First-principles data

| compound | symmetry | theory | remark | lattice constant c [Å] |
|---|---|---|---|---|
| tetragonal IrCo3 | P4/mmm, No. 123 | GGA-PBEsol | doubtful | 6.856 |